Simulation summary

SevenNet-0+D3(BJ) (machine-learned potential) predicts that Ru2SnSeS2 in Pc has a bulk modulus of 108 GPa. MACE-MPA-0 (machine-learned potential) gives WTaCo6 in P-6m2 a bulk modulus of 244 GPa. PET-OMat-S (machine-learned potential) gives GaAl5Sb3As3 in P3m1 a bulk modulus of 55 GPa. PET-OMat-S (machine-learned potential) predicts that In3GaScN5 in R3m has a bulk modulus of 128 GPa.